First-principles data

free-standing (110) film of 5 cation layers cut from zinc blende (F-43m) GaN, indexed on a 4.5 × 4.5 × 4.5 Å cell, bare by r2SCAN+rVV10 (remark: not checked against measurements) -> cation sublattice layer spacing L1–L2 (L1 at the surface, both faces averaged) 1.350 Å, cation sublattice layer spacing L2–L3 (L1 at the surface, both faces averaged) 1.633 Å
reaction Zr(CH3NCH2)(N(CH3)2)2(Cp)* → Zr(N(CH3)2)2(Cp)* + CH3NCH2* on Si-terminated ZrSi2(021) (axes c < a < b) by harmonic transition-state theory on r2SCAN+rVV10//rev-vdW-DF2 (remark: the same calculation in rev-vdW-DF2 missed its lab check on barriers) -> log10 of the forward rate coefficient in s⁻¹ at 200 °C 0.9, log10 of the forward rate coefficient in s⁻¹ at 300 °C 3.0, log10 of the forward rate coefficient in s⁻¹ at 400 °C 4.5, base-10 logarithm of the per-site reverse rate constant in s⁻¹ at 300 °C and unit coverages -2.6
Al2Cu [#140], randomly distributed O interstitials, 6.2 per 100 lattice sites by GGA-PBEsol -> Fermi-level DOS per atom 0.29 states/(eV atom)
suspended 5-cation-layer-thick membrane cut parallel to the (100) plane of polar orthorhombic HfO2 (Pmn2_1), indexed on a 3.4 × 5.1 × 3.8 Å cell, bare by r2SCAN+rVV10 (remark: not checked against measurements; the k-mesh can miss a band edge) -> VBM depth below the mean vacuum level of the two faces 5.48 eV, EA (average of both surfaces) 2.01 eV, calculated band gap (counting any surface states) 3.46 eV
amorphous indium zinc oxide with an atomic In:Zn ratio of 1:2, O atom (bonded to 3 In and 1 Zn; to 2 In and 2 Zn without the defect; 3.84 Å from the defect) at an O vacancy holding one H (charge +1; as H on metal; the missing O was bonded to 1 In and 3 Zn; nearest metals Zn at 1.6 Å, Zn at 2.3 Å, In at 2.3 Å, Zn at 2.9 Å and Zn at 3.6 Å) by r²SCAN (remark: not checked against measurements; a learned potential made the glass; includes a lasting rearrangement of the glass; without the cell's charged background, about 0.2 eV higher per unit of positive charge; with the core hole its sign may differ) -> initial-state ΔBE(O 1s) vs. the O mean in the defect-free film -0.18 eV, initial-state oxygen 1s core-electron binding energy minus that of the same atom without the defect -0.14 eV
a free-standing (100) film of 8 cation layers cut from polar orthorhombic (Pca21) Hf0.5Zr0.5O2, polar axis c, Hf and Zr in alternate planes, in-plane lattice relaxed, with areas as cut, bare, faces named by its polarization as cut by HSE06 on r2SCAN+rVV10 geometries (remark: not checked against measurements; the film left that phase as it relaxed, and what it became depends on the search) -> surface excess energy per unit area relative to the parent crystal, averaged over both sides 1.112 J/m^2, energy with respect to the bulk monoclinic (P21/c) phase 287.7 meV per cation, electron potential energy in vacuum outside the positive polar surface minus that outside the negative one 0.00 eV
hydroxylated β-Ga2O3(010) surface (5.8 terminal OH nm⁻², 5.8 bridging OH nm⁻²), reaction O-H* + Si2Cl6 → O-Si(SiCl3)Cl2* + HCl (first ligand exchange; SiCl3 = trichlorosilyl), 1.37 nm² cell by HSE06-D3(BJ)//r2SCAN+rVV10 (remark: r2SCAN+rVV10 missed its lab check on barriers; a lower path may exist) -> activation energy from the adsorbed state 0.11 eV, transition state energy with respect to the isolated reactants -0.88 eV, reverse activation barrier measured from the adsorbed final state 0.41 eV, effective energy barrier including the desorption step (largest climb from any state to any later state) 0.31 eV
initial complex of NbBr5 with Al(CH3)2Cl on the gas-phase ligand-exchange pathway to NbBr4Cl + Al(CH3)2Br, singlet by r2SCAN-D4//ωB97X-D3(BJ) (remark: not checked against measurements) -> H − H(separated reactants) at 298 K -33.5 kJ mol⁻¹
amorphous indium zinc oxide with an atomic In:Zn ratio of 1:1, O atom (bonded to 2 In and 2 Zn at 1.99 to 2.42 Å), defect-free, quenched sample 2 by HSE06 on r2SCAN geometries (remark: such values missed their lab check; a learned potential made the glass) -> ¹⁷O C_Q 2.88 MHz
a single Al adatom on Al(111) with Zn in a quarter of its top layer by transition-state theory on PBEsol with r2SCAN+rVV10's prefactor (remark: not checked against measurements; the added element's arrangement is assumed; the prefactor is assumed, and may be tenfold off) -> per-path rate constant for adatom exchange with a surface atom at 25 °C 2.4e+07 s⁻¹, per-path rate constant for adatom exchange with a surface atom at 100 °C 2.6e+08 s⁻¹, per-path rate constant for adatom exchange with a surface atom at 250 °C 4.1e+09 s⁻¹, per-path rate constant for adatom exchange with a surface atom at 400 °C 1.9e+10 s⁻¹
non-crystalline Si3N4 with 4.3 surface NH2 and 4.3 surface NH per square nanometer, reaction N-H* + MoO2Cl2 → N-MoO2Cl* + HCl at a full inhibitor layer of butanoic acid (bound by nPrCOOH + NH2* → C4H7O2* + NH3; 4.3 per nm²), 1.16 nm² cell, gas at 10 Pa by transition-state theory on r2SCAN+rVV10 (remark: not checked against measurements; its edge-sharing tetrahedra may be unusually reactive; one patch of a glass that a learned potential made; the slab has a lower form; with estimated vibrations) -> log10(r_net / s⁻¹) per site at 250 °C, competing reactions neglected -5.1, log10(r_net / s⁻¹) per site at 400 °C, competing reactions neglected -4.1, log10(r_net / s⁻¹) per site at 550 °C, competing reactions neglected -3.4
polar orthorhombic (Pca21) ZrO2, (011) film at -1% biaxial strain, single domain, axis 1 the long one and 3 along the polarization as counted from fluorite by LDA (remark: not checked against measurements) -> effective piezoelectric coefficient d33,f of a clamped film along the film normal -1.67 pm/V